1. BeMgSe2 in P-4m2, No. 115: DFT-LDA bulk modulus K 65 GPa
2. Ni8YLaGe2 in Immm, No. 71: r2SCAN+rVV10 D(E) averaged from about 0.4 eV below to about 0.4 eV above EF 0.627 states/eV per atom, mixing energy relative to LaNi4Ge and YNi4Ge in the Cmmm structure 0.952 meV per atom
3. Lu3Ca in P-6m2, No. 187: DFT (PBEsol) volume 29.8 Å^3/atom
4. Hf3SiC in Pm-3m: r2SCAN meta-GGA volume 17.2 Å^3/atom
5. ordered Cs2Se0.5Te0.5 in R-3m, No. 166: HSE06 hybrid DFT calculated band gap 2.53 eV
6. Sn2Ge7Si3 in P3m1: DFT (PBEsol) aggregate compressional wave velocity VP 5.055 km s⁻¹, polycrystalline shear wave velocity 3.007 km s⁻¹, Debye temperature (elastic) 344.2 K
7. ordered La3P2Se0.5S0.5 in C2/m, No. 12: BEEF-vdW calculated band gap 0.00 eV
8. Ca4O3 in P-43m, No. 215: DFT-LDA ΔEf -2.61 eV per atom